DFT results

atomic Cl adsorbed on amorphous SiO2 with 4.1 Si-CH3 per nm², coverage 0.69 per nm², reacted: on 1 Si, CH3 came loose from the slab, and in the surface 1 Si-C bond opened; ωB97M-V//r2SCAN+rVV10 (remark: not checked against measurements; one small patch, and a learned potential made the glass; other products may be lower); reactive adsorption energy relative to the gas-phase molecule (negative = exothermic): -0.99 eV
C2H4 adsorption on Si(100)-2×1 with a single Cl on each atom of every dimer, coverage 0.85 per nm², reacted: 2 of its C on 1 Si, inserted into a surface bond, and in the surface 1 Si-Si bond opened; HSE06-D3//r2SCAN+rVV10 (remark: not checked against measurements; other products may be lower); reactive adsorption energy relative to the gas-phase molecule (negative = exothermic): -0.73 eV